Simulation summary

1. RaS2 (C2/c), O substituting for S, 1 in 16: r2SCAN+rVV10 (remark: doubtful: it includes the strain energy of another functional's geometry) energy of substitution -0.34 eV